According to a collision-limit estimate on CCSD(T)//PBE0-D3(BJ), the gas-phase reaction ZrCp2(NH2)2 → ZrCp2(NH2) + NH2 (remark: not checked against measurements) has a log10 of an upper bound on the high-pressure rate constant in s⁻¹ (200 °C) of -18.7, a log10 of an upper bound on the high-pressure rate constant in s⁻¹ (300 °C) of -12.4 and a log10 of an upper bound on the high-pressure rate constant in s⁻¹ (400 °C) of -7.9.
According to a collision-limit estimate on CCSD(T)//PBE0-D3(BJ), the gas-phase reaction WCl → W + Cl (remark: not checked against measurements; a ground state's spin is unsure) has a log10 of an upper bound on the high-pressure rate constant in s⁻¹ (200 °C) of -29.5, a log10 of an upper bound on the high-pressure rate constant in s⁻¹ (300 °C) of -21.8 and a log10 of an upper bound on the high-pressure rate constant in s⁻¹ (400 °C) of -16.4.